Simulation summary

PBEsol run on SnPt₁₂Mn₃ (P4/mmm), neutral platinum vacancy (site 1 of 5), supercell size: 32 atoms, reference: pure elements finished: formation energy E_f = 2.01 eV
PBEsol run on ordered Sn₀.₃₁₂₅Ge₀.₃₁₂₅Si₀.₃₇₅ (P1), neutral tin vacancy (site 3 of 5), supercell size: 32 atoms, reference: pure elements (remark: doubtful) finished: formation energy E_f = 1.24 eV
PET-OMat-S (machine-learned potential) run on Ca2Pd3AgAs4 (P-4m2), neutral Ag interstitial, 40-atom cell, from the pure elements finished: formation energy E_f = 1.66 eV
PET-OMat-S (machine-learned potential) run on Zr2Ge (P31m), neutral Zr vacancy (11-fold site), 27-atom cell, Ge-rich finished: formation energy E_f = 1.92 eV
PBEsol run on ZrPbTl₂S₄ (C2/c), neutral thallium antisite on the zirconium site, supercell size: 32 atoms, reference: pure elements finished: formation energy E_f = 5.21 eV
HSE06 run on Ca4RhAu3 (R-3m), neutral Rh-on-Au antisite (14-fold site), 32-atom cell, from the pure elements (remark: doubtful: it includes the strain energy of another functional's geometry) finished: formation energy E_f = 0.45 eV
GAM run on CdAuCs₂O (P1̄), neutral cesium vacancy (3-fold site), supercell size: 30 atoms, reference: pure elements (remark: doubtful: it includes the strain energy of another functional's geometry) finished: formation energy E_f = 0.82 eV
SevenNet-l3i5 (machine-learned potential) run on InCaN (P4/nmm), neutral calcium vacancy, supercell size: 24 atoms, reference: pure elements finished: formation energy E_f = 4.66 eV
PET-OMat-S (machine-learned potential) run on AlCsTe₃ (P2₁/c), neutral tellurium self-interstitial, supercell size: 40 atoms, reference: pure elements finished: formation energy E_f = 0.42 eV
rVV10 run on WNb₂TaSe₈ (Pmm2), neutral niobium vacancy (site 1 of 2), supercell size: 48 atoms, reference: pure elements (remark: doubtful: this method may have relaxed the cell to another structure than the given one) finished: formation energy E_f = 3.99 eV
PBEsol run on YGaAl6N8 (P-42m), neutral N vacancy (next to 3 Al and 1 Ga), 32-atom cell, from the pure elements finished: formation energy E_f = 4.90 eV
HSE06 run on Sr2Ag3In4Sn (P-4m2), neutral Sn-on-In antisite (site 1 of 3), 30-atom cell, from the pure elements (remark: doubtful: it includes the strain energy of another functional's geometry) finished: formation energy E_f = -0.12 eV
r²SCAN+D3(BJ) run on NbTaK₂O₆ (Cm), neutral potassium vacancy (site 1 of 2), supercell size: 30 atoms, reference: pure elements (remark: doubtful: it includes the strain energy of another functional's geometry) finished: formation energy E_f = 5.31 eV
HSE06 run on BaAu3Bi3 (P63/m), neutral Bi vacancy, 28-atom cell, from the pure elements (remark: doubtful: it includes the strain energy of another functional's geometry) finished: formation energy E_f = 1.02 eV
r2SCAN run on Nb8As3P5 (Amm2), neutral Nb vacancy (site 6 of 6), 32-atom cell, from the pure elements finished: formation energy E_f = 4.22 eV
r2SCAN run on CaRbH₆N₃ (C2/c), neutral hydrogen vacancy (site 2 of 3), supercell size: 44 atoms, reference: pure elements (remark: doubtful: it includes the strain energy of another functional's geometry) finished: formation energy E_f = 2.21 eV
SevenNet-l3i5 (machine-learned potential) run on Al₆NiCo (R3m), neutral aluminum antisite on the nickel site, supercell size: 32 atoms, reference: pure elements finished: formation energy E_f = -0.61 eV
optPBE-vdW run on In₅Pt (I4/mcm), neutral indium vacancy (9-fold site), platinum-rich, 24 atoms/cell (remark: doubtful: it includes the strain energy of another functional's geometry) finished: formation energy E_f = 0.00 eV
r2SCAN run on Cu₄La₂CaSi₄ (Immm), neutral lanthanum vacancy, supercell size: 33 atoms, reference: pure elements finished: formation energy E_f = 4.74 eV
PBEsol run on Ga₆AsSb₅ (C2), neutral antimony antisite on the gallium site (site 3 of 3), supercell size: 36 atoms, reference: pure elements (remark: doubtful) finished: formation energy E_f = 1.60 eV
r2SCAN run on Sn₄S₃Se₄Te (Pm), neutral sulfur vacancy (site 1 of 3), supercell size: 24 atoms, reference: pure elements (remark: doubtful: it includes the strain energy of another functional's geometry) finished: formation energy E_f = 1.48 eV
r²SCAN+rVV10+SOC run on Al₃Cu₂NiZrSc₂ (Amm2), neutral interstitial carbon, supercell size: 36 atoms, reference: pure elements (remark: doubtful: it includes the strain energy of another functional's geometry) finished: formation energy E_f = 0.08 eV
r²SCAN+D3(BJ) run on Sn₂TaS₃Se₃ (P3m1), neutral tantalum vacancy, supercell size: 36 atoms, reference: pure elements finished: formation energy E_f = 3.16 eV
PBEsol run on SnIn₆Ag₂ (Cm), neutral interstitial carbon, supercell size: 27 atoms, reference: pure elements finished: formation energy E_f = 2.88 eV
rVV10 run on Ga3AlSe4 (P63mc), neutral Se vacancy (site 3 of 4), 48-atom cell, from the pure elements finished: formation energy E_f = 2.65 eV
PBEsol run on Cr₂NiS₄ (Fd3̄m), neutral sulfur vacancy, supercell size: 28 atoms, reference: pure elements (remark: doubtful) finished: formation energy E_f = 3.04 eV
PBEsol run on Ta₂FeBa₃O₉ (P3̄m1), neutral iron antisite on the tantalum site, supercell size: 30 atoms, reference: pure elements finished: formation energy E_f = 5.53 eV
PBEsol run on Sn₃HfS₈ (Pm), neutral tin vacancy (site 1 of 3), supercell size: 24 atoms, reference: pure elements (remark: doubtful: it includes the strain energy of another functional's geometry) finished: formation energy E_f = 3.66 eV
optB88-vdW run on AlMg₅Ca₆ (C2/m), neutral calcium vacancy (next to 2 Al, 6 Ca and 6 Mg), supercell size: 24 atoms, reference: pure elements (remark: doubtful: it includes the strain energy of another functional's geometry) finished: formation energy E_f = 1.39 eV
rev-vdW-DF2 run on Ga₃In₃PSb₅ (Cm), neutral interstitial hydrogen, supercell size: 36 atoms, reference: pure elements (remark: doubtful: it includes the strain energy of another functional's geometry) finished: formation energy E_f = 1.12 eV
HSE06 run on Pt₃NbCa₂Ge₄ (P4̄m2), neutral platinum antisite on the germanium site (site 2 of 3), supercell size: 30 atoms, reference: pure elements (remark: doubtful: it includes the strain energy of another functional's geometry) finished: formation energy E_f = 0.52 eV
r²SCAN+SOC run on NiPt₅Ge₃ (Cm), neutral germanium antisite on the platinum site (site 3 of 3), supercell size: 27 atoms, reference: pure elements (remark: doubtful: it includes the strain energy of another functional's geometry) finished: formation energy E_f = 1.93 eV